Calculated properties

| formula | symmetry | case | theory | remark | result |
|---|---|---|---|---|---|
| aluminum oxide | R-3c | shear displacement of 1/3[11-20] across the (0001) slip plane, d = 0.48 Å between the atomic planes on either side of the cut | PBEsol on r²SCAN geometries | not checked against measurements; the true top may lie between two points | unstable stacking fault energy (also relaxed sideways) 2419 mJ/m² |
| Ag | Fm-3m | slip by 1/6[11-2] on (111), beside an intrinsic fault, as in twinning | LDA on r²SCAN geometries | not checked against measurements | unstable stacking fault energy (relaxed only along the normal, relative to the perfect crystal) 146 mJ/m²; fault energy after the whole slip (relaxed only along the normal, relative to the perfect crystal) 31.2 mJ/m² |
| silicon | Fd-3m | shear displacement of 1/2[1-10] across the (110) slip plane | LDA on r²SCAN geometries | not checked against measurements | unstable stacking fault energy (relaxed only along the normal) 1647 mJ/m² |
| cadmium sulphide | P6_3mc | shear displacement of 1/3[1-100] across the (0001) slip plane, glide set, 3% tensile strain normal to the slip plane, including the work done against the constant normal stress | HSE06 on r²SCAN geometries | not checked against measurements | unstable stacking fault energy (relaxed only along the normal) 520 mJ/m²; fault energy after the whole slip (relaxed only along the normal) 11.8 mJ/m² |